Calculated properties

We ran ωB97M-V/SMD//B3LYP-D4 on the aqueous reaction in which the HO2⁻ anion oxidizes the germanium–silicon bond of the SiGe model cluster GeH(GeH3)(SiH3)-SiH3 (3 further explicit waters, etchant at 1 mol/L, multistep oxidation) (remark: this method missed its lab check) and found that its E_elec(RC) rel. to isolated reactants is -26.7 kJ/mol, its TS1 electronic energy relative to the free reactants (Si-O bond forms) is -27.5 kJ/mol, its electronic energy of the first intermediate relative to the separated reactants (with the bond whole) is -45.0 kJ/mol, its electronic energy of the second intermediate relative to the separated reactants (with the bond broken and nothing in its place) is -56.2 kJ/mol, its electronic energy of the third transition state relative to the separated reactants (Ge-O forms and O-O breaks) is -14.8 kJ/mol and its electronic energy ΔE of the product complex referenced to the free reactants is -469.7 kJ/mol.